First-principles data

Crystal	Space group	Case	Method	Remark	Result	experiment
AlNi$_{2}$V	P4/mmm, no. 123	(1 1 0) surface, 7.5 Å thick	GGA-PBEsol	-	calculated energy gap 0.00 eV	bulk AlNi2V (Heusler, Fm-3m): band gap 0 eV (a metal, no gap)
Ni$_{5}$PdSe$_{8}$	I$\bar{4}$m2, no. 119	neutral missing nickel atom (6-fold site), 28-atom supercell, elemental reference states	PET-OMat-S (machine-learned potential)	-	formation enthalpy 1.87 eV	-
wolframite-type nickel(II) molybdate	-	tantalum at the molybdenum position, on 1 of 4 sublattice sites	GGA-PBEsol	-	largest local magnetic moment (spin contribution) 1.345 μ_B	-
VTeI	P2$_{1}$/m, no. 11	freestanding sheet, layer count 2	MVS	-	electron affinity χ 4.76 eV	-
Sn$_{2}$GaIn$_{6}$	C2/m, no. 12	(1 0 0) surface, 18.6 Å thick	GGA-PBEsol	-	calculated energy gap 0.00 eV	-
CoAuO$_{2}$	R$\bar{3}$m, no. 166	(11$\bar{2}$0) surface, 4.3 Å thick	LDA+U+SOC	-	net magnetic moment μ 0.73 μ_B/atom	-
KSrRhH6	F-43m	(110) surface, 8.1 Å film	rev-vdW-DF2	-	electron affinity χ 2.25 eV	-
Ga$_{3}$InSe$_{4}$	P2/m, no. 10	-	rVV10	-	Hill shear modulus 15.38 GPa; Hill-averaged Young's modulus 39.35 GPa; ν (Hill average) 0.279	-
Ga$_{4}$Ba	I4/mmm, no. 139	-	r²SCAN	-	D(E) averaged from about 0.2 eV below to about 0.2 eV above E$_{F}$ 0.241 states/eV per atom	-
VOF2	Imm2	sheet, 2 layers	MACE-MPA-0+D3(BJ) (machine-learned potential)	-	cleaving energy 0.26 J/m^2	-
SnGe$_{3}$Se$_{3}$Te	Pm, no. 6	antimony at the germanium position (site 3 of 3), 8.33% Sb-doped	r²SCAN+rVV10	-	lattice constant a 4.748 Å; unit-cell edge length b 3.942 Å; unit-cell parameter c 11.08 Å; average bond length at the dopant site (3 nearest neighbors) 2.727 Å; ΔV$_{atom}$/V$_{atom}$ -0.019 %	-
caesium uranate	I4/mmm, no. 139	(1 0 0) surface, 6.6 Å thick	HSEsol	-	electron affinity χ 1.53 eV	-
Th2N2Se	P-3m1	-	GGA-PBEsol	-	V/N 19.7 Å^3/atom	-
TiIrSi	Pnma	neutral Si vacancy, 24-atom cell	GGA-PBEsol	doubtful: the average over energy may be far from the value at the Fermi level itself, and can even change the other way	D(E) averaged from about 0.4 eV below to about 0.4 eV above E$_{F}$ 0.648 states/eV per atom	-
CsCl$_{2}$	C2/m, no. 12	(0 1 0) surface, 9.4 Å thick	HSE03	-	ionisation energy 6.50 eV	-
Sn$_{2}$AsTe	R$\bar{3}$m, no. 166	-	GGA-PBEsol	-	D(E) averaged from about 0.2 eV below to about 0.2 eV above E$_{F}$ 0.578 states/eV per atom; avg. Fermi velocity v$_{F}$ 7.230 10⁵ m/s; Hill shear modulus 14.31 GPa; Hill-averaged Young's modulus 39.71 GPa; elastic constant C$_{11}$ 76.39 GPa; elastic constant C$_{12}$ 46.68 GPa	-
BiSn$_{3}$Cu$_{2}$Au$_{2}$	P3m1, no. 156	(11$\bar{2}$0) surface, 10.7 Å thick	LDA	-	work function 4.47 eV	-
HfTiNiSi3	Amm2	(010) surface, 3.7 Å film	PBEsol+SOC	-	specific surface energy 1.82 J/m^2	-
CuAgCo	C2/m, no. 12	(0 0 1) surface, 13.5 Å thick	r²SCAN	-	specific surface energy 1.15 J/m^2	-
quartz-type germanium(IV) oxide	-	zinc at the germanium position, on 1 of 9 sublattice sites	r²SCAN+rVV10	-	total spin moment per cell 2 μ_B; largest local magnetic moment (spin contribution) 0.479 μ_B	-
RhLa$_{2}$As$_{2}$	P6$_{3}$/mmc, no. 194	(11$\bar{2}$0) surface, 4.2 Å thick	rev-vdW-DF2	doubtful: it includes the strain energy of another functional's geometry	specific surface energy 1.16 J/m^2	-
PtIrBaS$_{4}$O$_{2}$	C2, no. 5	-	r²SCAN	-	mass per unit volume 6.134 g/cm3; average distance from each atom to its closest neighbor 2.196 Å; lattice constant a 5.589 Å; unit-cell edge length b 10.46 Å; unit-cell parameter c 6.396 Å; interaxial angle β in the conventional cell 97.59 deg	-
Sn$_{2}$GeSi$_{3}$N$_{8}$	R3m, no. 160	neutral missing silicon atom, 28-atom supercell, elemental reference states	r²SCAN	-	formation enthalpy 9.24 eV	-
PdPt$_{2}$B	Cmcm, no. 63	-	HSE12s	-	D(E) averaged from about 0.2 eV below to about 0.2 eV above E$_{F}$ 0.327 states/eV per atom	-
Al$_{2}$Ni$_{3}$Sr	P6/mmm, no. 191	indium at the aluminum position, on 1 of 12 sublattice sites	OFR2	doubtful: it includes the strain energy of another functional's geometry	substitutional energy 0.80 eV	-
Ba$_{4}$SbBr$_{5}$	C2/m, no. 12	(1 1 0) surface, 19.0 Å thick	LDA	doubtful: it includes the strain energy of another functional's geometry	specific surface energy 0.36 J/m^2	-
TiSiC2	R3m	-	HSE	-	calculated energy gap 1.72 eV	-
In4Ga3AlSe8	P-42m	-	r²SCAN	-	lattice constant a 8.228 Å; unit-cell parameter c 6.090 Å	-
La2In	Pnma	-	r²SCAN	doubtful: it includes the strain energy of another functional's geometry	E$_{form}$ -0.48 eV per atom	-
YFBr$_{2}$	-	neutral missing yttrium atom in a sheet, supercell of 36 atoms	HSE12s	doubtful: the run may have ended in a false, metastable or unconverged electronic or spin state	calculated largest spacing between adjacent energy levels near the Fermi level 1.974 eV; calculated HOMO-LUMO energy gap ΔE$_{HL}$ 1.835 eV; largest local magnetic moment (spin contribution) 0.188 μ_B	-
Cd$_{4}$MgSe$_{2}$Te$_{3}$	Cm, no. 8	(0 1 0) surface, 4.5 Å thick	r²SCAN	-	electron affinity χ 3.36 eV	-
Ir$_{3}$MoTi$_{4}$	I4/mmm, no. 139	(1 0 0) surface, 6.6 Å thick	HSE	-	D(E) averaged from about 0.2 eV below to about 0.2 eV above E$_{F}$ 0.511 states/eV per atom	-